DFT results

[r2SCAN+rVV10] Tl₂EuP₂S₇ (P1̄, No. 2): closest P–S contact distance = 2.01 Å, closest Eu–S contact distance = 2.88 Å, closest Tl–S contact distance = 3.17 Å
[r2SCAN+rVV10] Rb₆MnTe₄ (P6₃mc, No. 186): E_above_hull = 0.0 meV per atom, atomisation energy per atom = 2.83 eV atom⁻¹, volumetric mass density = 3.77 g/cm³, formation energy with SOC = -1.148 eV atom⁻¹
[DFT (r2SCAN)] Y2AuGe (Amm2): mean interband ε″ (800–2500 nm) = 20
[r2SCAN+U] RaFeOsO₆ (P312, No. 149): average Bader charge of Ra = 1.76 e, average Bader charge of Fe = 1.93 e, average Bader charge of Os = 2.74 e, average Bader charge of O = -1.07 e